LuIn2GaO6 in R3 / DFT (PBE) (remark: doubtful) / lattice constant c: 14.60 Å / mean distance from the Lu site to its 6 nearest neighbours: 2.247 Å
As, sheet / PBE+D3 (remark: doubtful: it relaxed to a cell whose proportions differ from the given one's by over 8%) / electron affinity: 3.84 eV
vanadium carbide in P63/mmc, initialized in the NiAs-type phase / DFT (PBE) / formation energy: -0.26 eV per atom [observed: VC (Fm-3m): formation enthalpy = -100.83 kJ/mol (298 K)]
ZnGeSi2N4 in I-4, ε_[001] = -2%, uniaxial / DFT (PBEsol) / lattice constant a: 4.726 Å / lattice constant c: 7.969 Å / density: 4.669 g/cm³ / mean distance to the nearest neighbour: 1.855 Å / shortest distance from Ge to its first shell of neighbours: 2.258 Å / longest distance from Ge to its first shell of neighbours: 2.258 Å
ordered Sn0.2Si0.8C in P3m1, +1.5% biaxial strain parallel to (11-20) / GFN1-xTB (tight binding) / volume: 11.9 Å³ per atom
ordered GaAs0.5Sb0.5 in Pmn21 / DFT (PBEsol) / elastic Debye temperature: 284.7 K
stannite-type CZTSe / DFT (PBEsol) / lattice constant a: 5.665 Å / lattice constant c: 11.33 Å / density: 5.727 g/cm³ / mean distance to the nearest neighbour: 2.422 Å [observed: a = 5.681, c = 11.34 Å (stannite, 300 K), density = 5.67 g/cm³ (stannite, 298 K)]
hcp nickel, ε_[1-100] = +1.6%, uniaxial / MEAM (force field) / lowest optical phonon at the zone centre (negative if imaginary): 157.3 cm⁻¹
LiLa4AgO8 in Cmmm / DFT-LDA / volume: 13.0 Å³ per atom
Zr2GeSiO8 in P-4m2, +1.5% biaxial strain in the (100) plane / GLLB-SC / calculated smallest direct gap: 8.583 eV
ordered Ge0.75Si0.25O2 in R-3 / DFT (PBEsol) / volume: 8.3 Å³ per atom
HfSi2N4 in R3m / DFT (PBEsol) / calculated smallest direct gap: 2.429 eV
lanthanum ferrite in R-3c, ferromagnetic (0001) sheets with alternating magnetization / DFT-LDA / calculated band gap: 0.62 eV
MgNi3O4 in R-3m / rigid-ion Morse (force field) / shear modulus (Hill average): 111.8 GPa / Young's modulus (Hill average): 279.5 GPa / Poisson's ratio (Hill average): 0.250 / longitudinal speed of sound in a polycrystal: 7.530 km/s / transverse speed of sound in a polycrystal: 4.347 km/s / elastic Debye temperature: 683.9 K
Fe3CoNi8 in P2/m, uniaxial strain ∥ [001]: +2.25%, transverse dimensions constant / DFT (PBE) / net magnetic moment: 1.28 μB per atom
GaAl2N2As in Cm / PBE+D3(BJ) / density of states within about 0.4 eV of the Fermi level: 0.089 states/eV per atom